PBE0-D3(BJ)/SMD//B3LYP-D4 with no outer waters run on aqueous conversion of [Zn(C3H6NO3)(H2O)4]⁺ (octahedral, singlet, ligand bound by 1 amine N and 1 carboxyl O, protonated at alcohol O) to [Zn(C3H6NO3)(H2O)3]⁺ (square pyramidal, singlet, ligand bound by 1 amine N and 1 carboxyl O, protonated at alcohol O), balanced by liquid water; ligand, in any protonation state: L-serinate (remark: not checked against measurements) finished: standard-state Gibbs free energy change (25 °C) = 0.6 kJ mol⁻¹
LC-ωPBE-D3(BJ)/SMD//B3LYP-D4 with no outer waters run on aqueous conversion of [In(C2H7NO)(H2O)4]³⁺ (octahedral, singlet, ligand bound by 1 alcohol OH and 1 amine N, protonated at coordinated alcohol O) to [In(C2H8NO)(OH)(H2O)4]³⁺ (octahedral, singlet, ligand bound by 1 alcohol OH, protonated at amine N and coordinated alcohol O), balanced by liquid water; ligand, in any protonation state: ethanolamine (remark: not checked against measurements) finished: standard-state Gibbs free energy change (25 °C) = 8.8 kJ mol⁻¹
ωB97M-V/SMD//B3LYP-D4 with no outer waters run on aqueous conversion of [WO2F3(H2O)]⁻ (distorted octahedral, singlet) to [WO2F3]⁻ (trigonal bipyramidal, singlet), balanced by liquid water (remark: not checked against measurements) finished: standard-state Gibbs free energy change (25 °C) = 4.5 kJ mol⁻¹
LC-ωPBE-D3(BJ)/SMD//B3LYP-D4 with no outer waters run on aqueous conversion of [Cu(H2O)4]⁺ (tetrahedral, singlet) to [Cu(H2O)3]⁺ (T-shaped, singlet), balanced by liquid water (remark: not checked against measurements) finished: standard-state Gibbs free energy change (25 °C) = -6.5 kJ mol⁻¹
PBE0-D3(BJ)/SMD//B3LYP-D4 with no outer waters run on the aqueous conversion of [MoF6(H2O)] (capped trigonal prismatic, singlet) to [MoF6] (octahedral, singlet), balanced by liquid water (remark: not checked against measurements) finished: standard-state Gibbs free energy change (25 °C) = -6.2 kJ mol⁻¹
ωB97M-V/SMD//B3LYP-D4 with no outer waters run on aqueous conversion of H2P2O7²⁻ (singlet, protonated at phosphoryl O ×2) to H2P2O7²⁻ (singlet, closed by a hydrogen bond from an acidic OH to another of its oxygens, protonated at phosphoryl O ×2), ligand, in any protonation state: pyrophosphate (remark: not checked against measurements) finished: standard-state Gibbs free energy change (25 °C) = -12.5 kJ mol⁻¹
ωB97M-V/SMD//B3LYP-D4 with 12 explicit outer waters and a learned potential's vibrations run on aqueous conversion of [VOF(OH)2] (tetrahedral, singlet) to [VO2F(H2O)3] (octahedral, singlet), balanced by liquid water (remark: not checked against measurements; unsure by about 10 kJ/mol; a species often fell apart among outer waters) finished: standard-state Gibbs free energy change (25 °C) = 8.0 kJ mol⁻¹
r2SCAN-D4/SMD//B3LYP-D4 with no outer waters run on aqueous conversion of [Cd(C2H4NO2)(H2O)4]⁺ (octahedral, singlet, ligand bound by 1 amine N and 1 carboxyl O) to [Cd(C2H4NO2)(H2O)3]⁺ (trigonal bipyramidal, singlet, ligand bound by 1 amine N and 1 carboxyl O), balanced by liquid water; ligand, in any protonation state: glycinate (remark: not checked against measurements) finished: standard-state Gibbs free energy change (25 °C) = 9.2 kJ mol⁻¹
LC-ωPBE-D3(BJ)/SMD//B3LYP-D4 with no outer waters run on aqueous conversion of [Fe(C2H8NO)2(OH)2(H2O)2]³⁺ (octahedral, sextet, ligand bound by 2 alcohol OH, protonated at amine N ×2 and coordinated alcohol O ×2) to [Fe(C2H7NO)2(H2O)3]³⁺ (octahedral, sextet, ligand bound by 1 alcohol O, 1 alcohol OH and 1 amine N, protonated at amine N and coordinated alcohol O), balanced by liquid water; ligand, in any protonation state: ethanolamine (remark: not checked against measurements) finished: standard-state Gibbs free energy change (25 °C) = -4.6 kJ mol⁻¹
r2SCAN-D4/SMD//B3LYP-D4 with no outer waters run on aqueous conversion of [Sn(NH3)(OH)(H2O)3]⁺ (roughly square pyramidal, singlet) to [Sn(NH3)(OH)(H2O)2]⁺ (seesaw, singlet), balanced by liquid water (remark: not checked against measurements) finished: standard-state Gibbs free energy change (25 °C) = -15.7 kJ mol⁻¹
LC-ωPBE-D3(BJ)/SMD//B3LYP-D4 with no outer waters run on aqueous conversion of [Ce(C2O4)(H2O)6]⁺ (dodecahedral, doublet, ligand bound by 2 carboxyl O) to [Ce(C2O4)(H2O)7]⁺ (capped square antiprismatic, doublet, ligand bound by 2 carboxyl O), balanced by liquid water; ligand, in any protonation state: oxalate (remark: not checked against measurements) finished: standard-state Gibbs free energy change (25 °C) = 8.1 kJ mol⁻¹
r2SCAN-D4/SMD//B3LYP-D4 with no outer waters run on aqueous conversion of [Al(HO2)(OH)(H2O)4]⁺ (octahedral, singlet, ligand bound by 1 O, protonated at O) to [Al(HO2)(OH)(H2O)3]⁺ (trigonal bipyramidal, singlet, ligand bound by 1 O, protonated at O), balanced by liquid water; ligand, in any protonation state: peroxide (remark: not checked against measurements) finished: standard-state Gibbs free energy change (25 °C) = 8.9 kJ mol⁻¹
ωB97M-V/SMD//B3LYP-D4 with no outer waters run on aqueous conversion of [Co(C2H4O7P2)(H2O)3]⁻ (octahedral, quintet, ligand bound by 1 alcohol O and 2 phosphoryl O, protonated at phosphoryl O) to [Co(C2H4O7P2)(H2O)4]⁻ (octahedral, singlet, ligand bound by 1 alcohol O and 1 phosphoryl O, protonated at phosphoryl O), balanced by liquid water; ligand, in any protonation state: 1-hydroxyethane-1,1-diphosphonate (remark: not checked against measurements; a ligand is largely a radical, so the oxidation state is only formal) finished: standard-state Gibbs free energy change (25 °C) = 36.5 kJ mol⁻¹
LC-ωPBE-D3(BJ)/SMD//B3LYP-D4 with no outer waters run on aqueous conversion of [Cu(C3H2O4)(H2O)2]⁻ (T-shaped, singlet, ligand bound by 1 carboxyl O) to [Cu(C3H3O4)(OH)]⁻ (linear, singlet, ligand bound by 1 carboxyl O, protonated at carboxyl O), balanced by liquid water; ligand, in any protonation state: malonate (remark: not checked against measurements) finished: standard-state Gibbs free energy change (25 °C) = -8.4 kJ mol⁻¹
ωB97M-V/SMD//B3LYP-D4 with no outer waters run on aqueous conversion of [Cu(C3H10N2)(H2O)]⁺ (distorted trigonal planar, singlet, ligand bound by 2 amine N) to [Cu(C3H10N2)(H2O)2]⁺ (tetrahedral, singlet, ligand bound by 2 amine N), balanced by liquid water; ligand, in any protonation state: 1,3-diaminopropane (remark: not checked against measurements) finished: standard-state Gibbs free energy change (25 °C) = 8.0 kJ mol⁻¹
r2SCAN-D4/SMD//B3LYP-D4 with no outer waters run on conversion of singlet distorted octahedral [MoO2Cl(OH)(H2O)2] to singlet trigonal bipyramidal [MoO2Cl(OH)(H2O)] in aqueous solution, balanced by liquid water (remark: not checked against measurements) finished: standard-state Gibbs free energy change (25 °C) = 10.4 kJ mol⁻¹